First-principles data

When a gain peak (mostly the O-H stretch of OH bonded to Hf and Si) in the infrared difference spectrum (after less before, reacting groups only, field normal to the surface, 20 cm-1 line width) of the step O-Hf(NEtMe)(OH)2* + H2O → O-Hf(OH)3* + HNEtMe (earlier: Hf(NEtMe)4 binds at O-H and loses NEtMe as HNEtMe, then H2O replaces the grafted group's NEtMe with OH, releasing HNEtMe (twice)) on α-cristobalite SiO2(101) with 4.9 single silanols per nm² (1.6 nm² cell) is calculated with r²SCAN+rVV10 (remark: such values missed their lab check in r2SCAN+rVV10; the product may have lower forms), the ν̃_harm is 3691 cm⁻¹. When gaseous SnBrI3 (name: bromotriiodotin) is calculated with G0W0@ωB97X-D3(BJ)//ωB97X-D3(BJ) (remark: not checked against measurements), the negative of the energy of occupied level 2 relative to vacuum, counted from the highest, degenerate levels grouped is 10.4 eV, the negative of the energy of occupied level 3 relative to vacuum, counted from the highest, degenerate levels grouped is 11.0 eV, the negative of the energy of occupied level 4 relative to vacuum, counted from the highest, degenerate levels grouped is 12.4 eV, the negative of the energy of occupied level 5 relative to vacuum, counted from the highest, degenerate levels grouped is 12.6 eV, the negative of the energy of occupied level 6 relative to vacuum, counted from the highest, degenerate levels grouped is 16.2 eV and the negative of the energy of occupied level 7 relative to vacuum, counted from the highest, degenerate levels grouped is 21.4 eV.